Computed values

AgNi₄Nb in F4̄3m, cubic | hybrid DFT (HSE06) (remark: doubtful: it includes the strain energy of another functional's geometry) | ΔEf -0.01 eV per atom
thortveitite-type scandium disilicate, Sr-for-Sc substitution (Sr_Sc), 1 in every 6 substituted | DFT (r2SCAN) | total spin moment ms of the cell 1 Bohr magnetons | maximum site-projected spin moment 0.232 Bohr magnetons
Sc₂SbSe(001) slab in Pnma, orthorhombic, 13.4 Å thin film | r2SCAN+SOC (remark: doubtful: it includes the strain energy of another functional's geometry) | specific surface energy 1.34 J/m^2
AuTaHf(100) slab in P4/nmm, tetragonal, 10.3 Å thin film | r2SCAN+SOC | electronic DOS in a window of about ±0.2 eV centered on the Fermi energy 0.780 states/eV per atom
MgZrRuRh in P4mm, Sn substituting for Mg, 1 in 8 | DFT (r2SCAN) | lattice parameter a 3.221 Å | unit-cell edge length c 6.280 Å | ⟨dNN⟩ (dopant site, 14-fold coordination) 2.954 Å | relative change in volume per atom 0.670 %
Al₄FeLa in Pmma, orthorhombic | DFT (PBEsol) | bulk elastic modulus 89 GPa
fluorite-type Ga₂Au(111) slab, 10.5 Å thin film | DFT (r2SCAN) | mean nearest-neighbour (NN) spacing 2.636 Å | slab thickness between the outermost nuclei 8.748 Å | smallest interatomic separation 2.619 Å
Zr₆C₅O in C2/m, monoclinic | DFT (LDA) | electronic DOS in a window of about ±0.4 eV centered on the Fermi energy 0.228 states/eV per atom